We ran GGA-PBEsol on the (110) facet of AlCuPtTi (F-43m, No. 216) (8.6 Å thick) and found that its surface energy is 1.9 J m-2.

We ran GGA-PBEsol on the (010) facet of Al2As3Ga3Sb2 (Cm, No. 8) (8.3 Å thick) and found that its E_vac − E_VBM is 4.9 eV.

When a neutral vacant tin site (site 6 of 6) in Ge9SiSn6 (Cm, No. 8) (cell size N_atoms = 32) is calculated with r²SCAN, the greatest distance moved by any host atom is 2.420 Å.

Experimentally, La2O3 (P-3m1) has a formation enthalpy of -1797 kJ/mol, or -3.7249 eV/atom. We ran r2SCAN+rVV10 on C-type lanthanum(III) oxide and found that its ΔEf is -3.7 eV/atom.

When H4NiRb2 (I4/mmm, No. 139) is calculated with PET-OMat-S (machine-learned potential), the bulk modulus K is 14 GPa.

When S6Sn2Te (P-31m, No. 162) is calculated with PET-OMat-S+D3(BJ) (machine-learned potential), the bulk modulus K is 31 GPa.

When BaBi2SrZn (Cmc2_1, No. 36) is calculated with GW (G0W0 from HSE06), the calculated band gap Eg is 0.5 eV.

When the (010) facet of Be2CdSe3 (Fdd2, No. 43) (5.8 Å thick) is calculated with HLE17, the E_vac − E_VBM is 7.0 eV.